InGaZnO4 (P2/m), Au on Ga's site, with its cations ordered, in its lowest form at each charge; DD-r2SCAN (remark: not checked against measurements); relaxation volume of the defect with charge +1, electron chemical potential at the VBM 9.6 Å³; ΔV_rel (q = +1, EF = EC) 13.3 Å³
amorphous Ga-Zn oxide (Ga:Zn = 1:5), O atom (bonded to 4 Zn at 1.91 to 2.03 Å), defect-free, quenched sample 2; r2SCAN (remark: such values missed their lab check; a learned potential made the glass); ¹⁷O QCC (C_Q) 2.08 MHz; asymmetry parameter of the nuclear quadrupole interaction 0.50
wurtzite GaN (P63mc), Na on Ga's site, net spin 3 μB at charge +1 and 2 μB at charge 0; HISS (remark: the spin is unsure; such values missed their lab check); vertical emission energy for recombination of a conduction band electron with the defect in charge state +1 2.52 eV; E_opt (vertical), electron photoionization to the conduction band from charge 0 3.92 eV; classical (Franck-Condon) emission energy for radiative hole capture at charge 0 0.14 eV; vertical optical ionization energy, hole to the valence band, initial charge state +1 1.54 eV
non-crystalline HfO2 with 6.7 surface OH groups per square nanometer, reaction SiMe2(NMe2)2 → SiMe2(NMe2)* + NMe2* (SiMe2(NMe2)2 = bis(dimethylamino)dimethylsilane), 1.19 nm² periodic slab model; r2SCAN+rVV10 (remark: one patch of a glass that a learned potential made); atoms-in-molecules (AIM) charge of the reacting Hf atom at the transition state 2.69 e; atoms-in-molecules (AIM) charge of the reacting O atom at the transition state -1.47 e; atoms-in-molecules (AIM) charge of the reacting Si atom at the transition state 3.03 e; atoms-in-molecules (AIM) charge of the reacting N atom at the transition state -1.25 e
amorphous In-Ga oxide (In:Ga = 1:1), H atom (neighbours In at 1.95 Å (which has 6 O), In at 2.13 Å (5 O); nearest O at 2.51 and 2.93 Å) at an O vacancy holding two H (charge 0; as two H on metals; the missing O was bonded to 1 In and 2 Ga; nearest metals Ga at 1.9 Å, Ga at 2.0 Å, In at 2.2 Å, In at 3.2 Å and Ga at 3.2 Å); HSE06 on r2SCAN geometries (remark: such values missed their lab check, which had only other elements; a learned potential made the glass); quadrupolar coupling C_Q(²H) 0.029 MHz; asymmetry parameter of the nuclear quadrupole interaction 0.74
alpha-quartz SiO2 (P3221, No. 154), O vacancy paired with B replacing Si, charge state +1; r2SCAN; q_Bader(O) for one atom 3.4 Å from the defect center -1.61 e; q_Bader(Si) for one atom 3.7 Å from the defect center 3.24 e; q_Bader(Si) for one atom 3.9 Å from the defect center 3.23 e; q_Bader(Si) for one atom 4.1 Å from the defect center 3.23 e; q_Bader(O) for one atom 4.1 Å from the defect center -1.66 e; q_Bader(O) for one atom 4.7 Å from the defect center -1.61 e
amorphous In-Ga-Zn oxide (In:Ga:Zn = 1:3:2), In atom (neighbours O at 2.14, 2.24, 2.25, 2.28, 2.28 and 2.30 Å; nearest metal In at 3.33 Å; 5.19 Å from the defect) at an O vacancy holding one H (charge 0; as H on metal; the missing O was bonded to 2 Ga and 1 Zn; nearest metals Ga at 1.8 Å, Ga at 1.9 Å, Zn at 2.6 Å, Ga at 3.5 Å and Zn at 3.6 Å); HSE06 on r2SCAN geometries (remark: a learned potential made the glass; this form is never the stable one in HSE06); s-projected atomic spin population (PAW sphere) 0.002 electrons; l = 1 projected spin population in the atom's PAW augmentation sphere 0.000 electrons; d-orbital spin population in the atom's PAW sphere 0.000 electrons
tetragonal (P42/nmc) ZrO2:Ba with Ba at a cation-site fraction of 6.25% and compensating V_O at an O-site fraction of 3.12%, fully relaxed, single Zr30Ba2O62 SQS; PBEsol (remark: not checked against measurements; the tetragonal cell is distorted, and is tetragonal only on average); calculated bandgap (counting any defect levels) 3.68 eV
reaction Ir(CO)(g) + e⁻ → Ir⁻(g) + CO⁺(g) + e⁻; ωB97M-V//ωB97X-D3(BJ) (remark: not checked against measurements); 0 K thermochemical limit for the reaction 15.30 eV
fully oxygen-covered TiN(111), with the O adatoms extending the N sublattice and a third of them carrying H, Cl atom (bonded to Hf; accepting an H bond from O; one of 4 alike) of intact adsorbed HfCl4, surface coverage 1.08 nm⁻²; PBEsol ΔSCF on r2SCAN+rVV10 geometries (remark: its lab check passed, but had no case like this; an idealized termination); Cl 2p3/2 binding energy (referenced to the Fermi level, calibrated to one measured line) 198.69 eV
the gas-phase reaction NiBr → Ni + Br; a collision-limit estimate on r2SCAN-D4//PBE0-D3(BJ) (remark: not checked against measurements; a ground state's spin is unsure); upper bound on log10(k∞/s⁻¹) at 200 °C -20.7; upper bound on log10(k∞/s⁻¹) at 300 °C -14.5; upper bound on log10(k∞/s⁻¹) at 400 °C -10.2
the gas-phase reaction [AlH2I]2 → 2 AlH2I; ωB97M(2)//PBE0-D3(BJ) (remark: not checked against measurements); reaction enthalpy for dissociation at 298 K 120.1 kJ mol⁻¹
gas-phase dissociation ZrCl(OMe)2⁺ → ZrCl(OMe) + OCH3⁺ (rearranged); ωB97M-V//ωB97X-D3(BJ) (remark: not checked against measurements; a ground state's spin is unsure); ΔE of dissociation at 0 K 5.90 eV
Cl at the coincidence boundary between Cu (111) and Ti (0001), areal solute density 1/0.66 nm⁻², commensurate 4:3 surface cells, θ = 30°, ε(Ti) = -0.6%, -0.6%; PBEsol (remark: not checked against measurements; an idealized interface, with no sites tried inside the Ti; a lower, rearranged form isn't counted); solute segregation energy to the lowest-energy site from a substitutional site in bulk Cu (negative if bound) -1.33 eV
amorphous HfO2 on amorphous SiO2, Hf atom (bonded to 6 O at 1.92 to 2.28 Å; 2.9 Å from the defect's centre; 0.4 Å into the amorphous HfO2 from the interface) at interstitial H (charge +1; 2.1 Å into the amorphous SiO2 from the interface) in a stack; HSE06 ΔSCF (remark: atoms' shifts narrowly missed their lab check; one small model of the interface; the frozen core made Hf's shifts 21% too large in test molecules); EB(Hf 4f, with defect) − EB(Hf 4f, same atom without defect) 0.71 eV
gas-phase reaction Ir(EtCp)(cod) + H2 → IrH(cod) + EtCpH, cod: 1,5-cyclooctadiene; r2SCAN-D4//PBE0-D3(BJ) (remark: not checked against measurements); 298 K reaction enthalpy 228.2 kJ mol⁻¹
Ti-doped β-Ga2O3 (C2/m, 8.33% of Ga sites substituted, 3.2×10²¹ cm⁻³), neutral dopant in a periodic supercell, site coordinated by 6 O, undoped r2SCAN lattice parameters, without SOC; r2SCAN (remark: not checked against measurements; the band is ill-defined, so it's taken as rigid; dopant states pin the Fermi level, so the carrier count is an estimate); electron Fermi energy referenced to the conduction band edge 0.273 eV
gaseous SiH3(nBu), name: butylsilane; ωB97X-D3(BJ); Hirshfeld charge of the silicon atom 0.30 e; charge from Hirshfeld population analysis on each terminal H bound to the central Si -0.08 e; Hirshfeld charge on the butyl ligand -0.05 e
LaAlO3 (perovskite), stress-free, space group Imma, pseudocubic axes a ≤ b ≤ c, single domain at 0 K and fixed strain; LDA; smallest principal value of the zero-frequency dielectric tensor 24.1; second-largest eigenvalue of the total (electronic + ionic) dielectric tensor 25.0; maximum principal static relative permittivity 26.9
aqueous cleavage of the Sb-O bond of Sb(OH)2-OSb(OH)2 (a cluster model of the native oxide of a III-V compound of Sb) by F⁻, 3 extra explicit H2O, [etchant] = 1 M, associative pathway; r2SCAN-D4/SMD//B3LYP-D4 (remark: this method missed its lab check); largest free energy barrier at 25 °C measured from the reactants or any preceding minimum 45.8 kJ mol⁻¹; log10 of the Eyring rate constant per bond (s⁻¹) at 25 °C and 1 M etchant 4.8
Co(acac)3 adsorbed on Co/Si-terminated CoSi(100), acac: acetylacetonate; detailed balance with unit sticking on rev-vdW-DF2 (remark: this method missed its lab check on binding energies); base-10 logarithm of the desorption rate constant in s⁻¹ at 200 °C -1.8; base-10 logarithm of the desorption rate constant in s⁻¹ at 300 °C 2.3; base-10 logarithm of the desorption rate constant in s⁻¹ at 400 °C 5.1
diamond-cubic Ge (Fd-3m), interstitial C, at the measured lattice, charge 0, Cs symmetry, local vibrational mode: the highest of 3, mainly a stretch of Ge-C; r2SCAN (remark: the ground state's spin is unsure); mode frequency (harmonic) 750 1/cm; harmonic frequency calculated in the 64-atom host supercell with one k-point 758 1/cm; harmonic frequency with ¹³C substituted for ¹²C at the defect C atom 724 1/cm
CH3CHCH(a) → CH3CCH(a) + H(a) on the Cu(111) facet; harmonic transition-state theory on rev-vdW-DF2 (remark: this method missed its lab check on barriers); log₁₀ of the forward rate constant kf (s⁻¹) at 200 °C 5.0; log₁₀ of the forward rate constant kf (s⁻¹) at 300 °C 6.4; log₁₀ of the forward rate constant kf (s⁻¹) at 400 °C 7.3; log10 of the reverse rate constant in s⁻¹ at 300 °C, per site at unit coverages 6.5
hydroxylated α-Al2O3(0001) surface with 15.3 bridging OH groups per nm², Cl atom (in ClHf; bonded to Hf) of the adsorbed product of the step O-H* + (O)2HfCl2* → (O)3HfCl* + HCl (earlier: HfCl4 binds at O-H and loses Cl as HCl, then the grafted group loses Cl as HCl to another O-H), surface coverage 0.73 nm⁻²; r2SCAN+rVV10 (remark: the product may have lower forms); d(Cl–Hf) 2.39 Å; z − z(top heavy atom of the adsorbate-free surface) 3.2 Å